{"compound": "Ca2TiTaO6", "space_group": "P21/m", "method": "r2SCAN+U", "nearest-neighbour bond length d(Ta–O) [Å]": 1.97, "nearest-neighbour bond length d(Ti–O) [Å]": 1.99, "nearest-neighbour bond length d(Ca–O) [Å]": 2.34}
{"compound": "calcite-type GaBO3", "space_group": "R-3c", "method": "DFT (r2SCAN)", "nearest-neighbour bond length d(B–O) [Å]": 1.38, "nearest-neighbour bond length d(Ga–O) [Å]": 1.99}
{"compound": "SrMn2Ge2", "space_group": "I4/mmm", "method": "DFT (r2SCAN)", "nearest-neighbour bond length d(Mn–Ge) [Å]": 2.57, "nearest-neighbour bond length d(Sr–Ge) [Å]": 3.33}
{"compound": "Li2MnSnS4", "space_group": "Pc", "method": "DFT (r2SCAN)", "nearest-neighbour bond length d(Sn–S) [Å]": 2.40, "nearest-neighbour bond length d(Mn–S) [Å]": 2.41, "nearest-neighbour bond length d(Li–S) [Å]": 2.43}
{"compound": "NASICON-type AgSn2(PO4)3", "method": "DFT (r2SCAN)", "nearest-neighbour bond length d(P–O) [Å]": 1.53, "nearest-neighbour bond length d(Sn–O) [Å]": 2.01, "nearest-neighbour bond length d(Ag–O) [Å]": 2.54}
{"compound": "BaAg2GeSe2S2", "space_group": "C2", "method": "r2SCAN+rVV10", "nearest-neighbour bond length d(Ge–S) [Å]": 2.22, "nearest-neighbour bond length d(Ge–Se) [Å]": 2.36, "nearest-neighbour bond length d(Ag–S) [Å]": 2.49, "nearest-neighbour bond length d(Ba–S) [Å]": 3.32}
{"compound": "InIrO4", "space_group": "P21/c", "method": "DFT (r2SCAN)", "nearest-neighbour bond length d(Ir–O) [Å]": 1.94, "nearest-neighbour bond length d(In–O) [Å]": 2.11}
{"compound": "BaAgBiTe3", "space_group": "P21/m", "method": "r2SCAN+rVV10", "nearest-neighbour bond length d(Ag–Te) [Å]": 2.88, "nearest-neighbour bond length d(Bi–Te) [Å]": 3.09, "nearest-neighbour bond length d(Ba–Te) [Å]": 3.48}
{"compound": "RbNbTe2", "space_group": "P-6m2", "method": "r2SCAN+rVV10", "nearest-neighbour bond length d(Nb–Te) [Å]": 2.83, "nearest-neighbour bond length d(Rb–Te) [Å]": 3.55}
{"compound": "CuGe2P3", "space_group": "Imm2", "method": "DFT (r2SCAN)", "nearest-neighbour bond length d(Cu–P) [Å]": 2.25, "nearest-neighbour bond length d(Ge–P) [Å]": 2.30}
{"compound": "Ba4OBr6", "space_group": "P63mc", "method": "r2SCAN+rVV10", "nearest-neighbour bond length d(Ba–O) [Å]": 2.51, "nearest-neighbour bond length d(Ba–Br) [Å]": 3.27}
{"compound": "Mg2Mn3O8", "space_group": "C2/m", "method": "r2SCAN+U", "nearest-neighbour bond length d(Mn–O) [Å]": 1.84, "nearest-neighbour bond length d(Mg–O) [Å]": 2.03}